{"compound": "Mo3CrN4", "space_group": "No. 164", "system": "(10-10)-oriented surface, 12.3 Å thick", "method": "GGA-PBE", "remark": "doubtful", "⟨dNN⟩ [Å]": 2.085, "geometric slab thickness excluding atomic radii [Å]": 11.30, "min. internuclear distance [Å]": 1.906}